Simulation summary

orthorhombic PbGe7 (Pmm2) / DFT (PBEsol) / N(E) within ~0.2 eV of E_F 0.079 states/eV per atom / arithmetic mean of the Voigt and Reuss shear moduli 35.89 GPa / VRH Young's modulus 89.36 GPa / Poisson's ratio (Voigt–Reuss–Hill average) 0.245 / longitudinal sound speed in the polycrystalline material 4.215 km/s / polycrystalline shear wave velocity 2.450 km/s
rhombohedral ZrSi3C2Ge2 (R3m) / rVV10 (remark: doubtful) / N(E) within ~0.2 eV of E_F 0.385 states/eV per atom
tetragonal MnCo4Ni3 (P-4m2), biaxial ε_∥ = -0.8%, (100) plane / DFT (PBEsol) / N(E) within ~0.2 eV of E_F 1.197 states/eV per atom / spin polarization near the Fermi level -25.14 % / highest spin magnetic moment among all atomic sites 2.635 Bohr magnetons / strain energy E_s 1.157 meV atom⁻¹ / average in-plane normal stress (+ tensile, − compressive) -2.121 GPa
Sb4PI (P4mm) / optB88-vdW / N(E) within ~0.2 eV of E_F 0.498 states/eV per atom
hexagonal ScAuGe (P63mc), +3% (11-20) biaxial strain, out-of-plane dimension fixed / SCAN (remark: doubtful: the average over energy may be far from the value at the Fermi level itself, and can even change the other way) / N(E) within ~0.2 eV of E_F 0.365 states/eV per atom
SbNbAs2Cl2 (P-6m2) / LAK / N(E) within ~0.2 eV of E_F 0.484 states/eV per atom
hexagonal InBiS2 (P-6m2), at 3 GPa / DFT (PBEsol) (remark: doubtful) / N(E) within ~0.2 eV of E_F 0.276 states/eV per atom
VMoS4, free-standing 2D crystal / DFT (PBEsol) / N(E) within ~0.2 eV of E_F 0.533 states/eV per atom